Calculated properties

- gas-phase BClBr2 fragmenting into BBr2 and atomic chlorine: PBE0-D3(BJ)//ωB97X-D3(BJ) (remark: not checked against measurements) bond dissociation energy D_0 4.97 eV
- dried amorphous SiO2 with 1.4 × 10¹⁴ free OH/cm² and strained, exposed surface Si, reaction O-H* + HfCl4 → O-HfCl3* + HCl at a full inhibitor layer of butanethiol (bound by BuSH → C4H9S* + H*; 0.7 per nm²), 10 Pa gas pressure, 1.45 nm² cell: transition-state theory on HSE06-D3(BJ)//r²SCAN+rVV10 (remark: not checked against measurements; one patch of a glass that a learned potential made; the slab has a lower form; with estimated vibrations) log10 of the site-normalized net reaction rate in s⁻¹ at 150 °C, with competing channels neglected 3.8, log10 of the site-normalized net reaction rate in s⁻¹ at 250 °C, with competing channels neglected 3.2, log10 of the site-normalized net reaction rate in s⁻¹ at 350 °C, with competing channels neglected 2.6
- HfCl4 on hydroxyl-covered β-Ga2O3(010), terminal OH density 5.8 nm⁻², bridging OH density 5.8 nm⁻², coverage 0.73 × 10¹⁴ cm⁻², molecular state: r²SCAN+rVV10 Q_Bader(adsorbate), net -0.09 e, adsorption-induced vacuum level shift 1.45 eV
- Ti2AlN (P63/mmc), Ru on N's site: r²SCAN QTAIM atomic charge q(Ru) -2.46 e, local magnetic moment on Ru 0.0 μ_B, relaxation volume 22.7 Å3, shortest ruthenium-titanium distance 2.16 Å, shortest ruthenium-aluminum distance 2.69 Å
- F_O in amorphous In-Ga oxide (In:Ga = 1:1), at an O site originally bonded to Ga at 1.82 Å, In at 2.03 Å, Ga at 2.11 Å, Fermi level at the conduction band minimum, against ½F2 and ½O2: DD-PBE0 (remark: a learned potential made the glass; not checked against measurements; one site in one model; the ion has left its site, so it's more like an interstitial near a neutral vacancy; includes a lasting rearrangement of the glass) defect formation energy, q = -1 -0.27 eV
- OH-terminated m-HfO2(-111) (terminal OH: 2.3 nm⁻², bridging OH: 2.3 nm⁻²), surface Hf atom (bonded to 6 O and H; 1.6 Å below the adsorbate-free surface's top heavy atom; one of 2 alike) beside intact adsorbed Si2H6, coverage 0.76 × 10¹⁴ cm⁻²: r²SCAN+rVV10 smallest bond length d(Hf–O) 2.00 Å, longest Hf–O bond 2.30 Å, interatomic distance between bonded Hf and H atoms 2.07 Å
- Al at the Σ9 (221)[1-10] symmetric tilt grain boundary in bcc Mo, one solute atom per 0.89 nm²: RPBE (remark: only its sign in r2SCAN was checked against measurements) Δ(2γ_int) per solute atom in the Rice-Wang model, solute at its most stable site on either fracture surface (negative = embrittling) -0.43 eV
- gas-phase reaction IrCp(cod) + H2 → IrH(cod) + CpH, cod: 1,5-cyclooctadiene: r²SCAN-D4//PBE0-D3(BJ) (remark: not checked against measurements) molar enthalpy of reaction, Δ_rH_m, at 298 K 224.7 kJ mol⁻¹